First-principles data

Formula & Symmetry & Theory & Remark & Result \\
\hline
Li$_{16}$Sb$_{2}$N$_{8}$O & R$\bar{3}$ & DFT-PBE & - & directionally averaged hole effective mass (harmonic mean) 0.831 m_0 \\
AlCuCo & P3m1 & EAM (force field) & doubtful: it relaxed to a cell whose proportions differ from the given one's by over 8%; without LO-TO splitting & ω$_{max}$(Γ) 262 cm-1 \\
Al$_{2}$GaInO$_{6}$ & R3 & optB88-vdW & - & calculated E$_{g}$ (direct) 2.916 eV \\
AlZn & R$\bar{3}$m & DFT-r2SCAN & - & DOS within ~0.2 eV of E$_{F}$ 0.317 states/eV per atom; avg. Fermi velocity v$_{F}$ 14.59 10⁵ m/s \\